Simulation summary

formula; case; method; remark; result
neutral loss of OH on electron ionization of gaseous PdO(OH) (products: PdO⁺ + OH + 2 e⁻); -; CCSD(T)//ωB97X-D3(BJ); not checked against measurements; thermochemical reaction threshold ΔE(0 K) 11.66 eV
ZrCl3(AsH3)⁻ + Cl dissociation channel of electron attachment to an isolated ZrCl4(AsH3) molecule; -; B2GP-PLYP-D3(BJ)//ωB97X-D3(BJ); not checked against measurements; thermochemical reaction threshold ΔE(0 K) 3.55 eV
amorphous In-Ga-Zn-O (In:Ga:Zn = 2:1:2); "Ga atom (neighbours O at 1.85, 1.87, 1.94, 1.98 and 1.98 Å; nearest metal Ga at 2.81 Å; 2.54 Å from the defect) at interstitial H (charge +1; as a hydroxyl; nearest metals Ga at 2.3 Å, Ga at 2.5 Å, Zn at 2.7 Å, Ga at 3.3 Å and In at 3.3 Å)"; HSE06 ΔSCF on r2SCAN geometries; "not checked against measurements; a learned potential made the glass; includes a lasting rearrangement of the glass; without the cell's charged background, about 0.2 eV higher per unit of positive charge"; Ga 2p core-level shift (CLS) from the mean Ga binding energy in the pristine film -0.04 eV
HF2⁻ attack on Si(SiH3)(SnH3)(OH)–H (molecular model of SiGeSn) in water with rupture of the Si–H bond; adduct-free direct pathway, 1 M etchant, 3 added explicit waters; PBE0-D3(BJ)/SMD//B3LYP-D4; "this method missed its lab check; a lower path may exist"; "Gibbs energy of activation at 25 °C taken as the largest increase from the reactants or any preceding minimum 115.8 kJ/mol; log10 of the reaction rate per bond in 1/s from the Eyring equation at 25 °C with 1 M etchant -7.5"
otherwise clean Si0.75Ge0.25(001)-(2×1) coherently strained to Si (−1.0% strain); reaction Cl* + H* → HCl(g) (recombinative desorption) at the two atoms of one dimer (Ge-Cl and Ge-H), A = 2.36 nm² per surface cell; rev-vdW-DF2//r2SCAN+rVV10; "r2SCAN+rVV10 missed its lab check on barriers; one random arrangement of the alloy"; "E_act 1.42 eV; E_a,rev (from adsorbed products) 0.08 eV; energetic span of the reaction path, desorption included (largest rise from any state to a later one) 1.61 eV"
substitutional Ir at the Al site of the Σ5 (310)[001] symmetric tilt grain boundary in CsCl-type IrAl; interface area per antisite atom A = 0.85 nm²; DFT (PBEsol); not checked against measurements; E_seg,min (from a substitutional site in bulk IrAl, negative if bound) -1.59 eV
(101)-oriented α-cristobalite SiO2 with a single-silanol surface concentration of 4.9 × 10¹⁴ cm⁻²; "C atom (in C6H16HfN2; bonded to 3 H and C; one of 2 alike) of the adsorbed product of the step O-Hf(NEtMe)3* + H → O-Hf(NEtMe)2* + HNEtMe (earlier: Hf(NEtMe)4 binds at O-H and loses NEtMe as HNEtMe), at a coverage of 0.61/nm²"; r2SCAN on r2SCAN+rVV10 geometries; the product may have lower forms; "net Bader charge of the carbon atom in the ground state -0.02 e; C Bader charge (core-hole state, incl. hole charge) -1.10 e; adsorbate's uptake of Bader electrons in response to core ionisation (overstates the charge transfer) 0.09; max–min spread in initial-state C 1s chemical shifts among like atoms 0.09 eV"
one Ne atom on free-standing monolayer 1H-MoS2 with O in place of one S of the upper face; saddle-point configuration for penetration; r2SCAN+rVV10; "bonds of the sheet break open; new bonds form within the sheet"; "strain energy of the sheet 6.98 eV; total spin magnetic moment 2 μ_B"
Ruddlesden–Popper (RP) compound Ba2ZrO4; (001)-oriented film under -2% biaxial strain, space group I4/mmm, axes of the ideal Ruddlesden-Popper cell with a ≤ b; r2SCAN+rVV10; not checked against measurements; "length of lattice vector a 4.099 Å; cell length b 4.099 Å; c lattice parameter 13.628 Å; V_f.u. 114.47 Å^3; average cation–anion–cation bond angle between linked octahedra 180.0 degrees"
Cl on O's site in a stack of amorphous HfO2 between Ti3AlC(001) electrodes; 1.9 Å from the electrode's outer plane at interface 1, at a site bonded to 1 Al + 2 Hf, 7.2×10¹³ per cm²; LAK; "one site in one model; includes a wider rearrangement of the stack; far spins add noise; not checked against measurements"; defect formation energy at the electrode Fermi level, referenced to Cl2 and O2 molecules 4.45 eV
oxygen-deficient ferroelectric o-phase HfO2 (Pca2_1), uncompensated, O-site vacancy fraction 3.12%; 0% biaxially strained single-domain (001) film, Hf32O62 cell, axes 1 and 3 along the long axis and the fluorite-referenced polarization, respectively; DFT (r2SCAN); not checked against measurements; "C44 96 GPa; C55 93 GPa; C66 136 GPa"
the gas-phase addition VOCl3 + H2O → V(OH)2Cl3; -; ωB97M-V//ωB97X-D3(BJ); not checked against measurements; "molar reaction enthalpy Δ_rH at T = 298 K 81.7 kJ/mol; ΔG_r at 1 bar and 100 °C 139.4 kJ/mol; ΔG_r at 1 bar and 200 °C 154.9 kJ/mol; ΔG_r at 1 bar and 300 °C 170.2 kJ/mol; ΔG_r at 1 bar and 400 °C 185.3 kJ/mol"
gas-phase dissociative ionization e⁻ + Sb(OMe)3 → Sb(OMe)2⁺ + OCH3 + 2 e⁻; -; CCSD(T)//ωB97X-D3(BJ); not checked against measurements; thermochemical reaction threshold ΔE(0 K) 10.31 eV
atomic N on the H-terminated Si(111) surface, with every outermost Si atom capped by one H; surface coverage 0.87 /nm²; r2SCAN+rVV10; "at best metastable, as a reacted form is lower in r2SCAN+rVV10; a bond of the surface opens"; shortest interfacial N-Si bond, adsorbate N to substrate Si 1.74 Å
Hf0.5Zr0.5O2 with the tetragonal P42/nmc structure; Hf16Zr16O64 SQS supercell, one configuration, matched to the polar phase's (001) plane at -1% biaxial strain, own lowest-energy orientation; DFT (r2SCAN); not checked against measurements; "shortest pseudocubic lattice parameter 5.000 Å; length of the middle pseudocubic axis 5.096 Å; longest pseudocubic lattice parameter 5.214 Å"
Si2H6* → 2 SiH3* on N(CH3)2-precovered Mo(110) (4.5 N(CH3)2/nm²); in-plane cell area 1.12 nm²; RPBE//rev-vdW-DF2; "it may split as it lands; only an estimate, as no saddle converged; the reactant is unbound in this method, so this means little"; reaction barrier measured from the adsorbed reactant 1.89 eV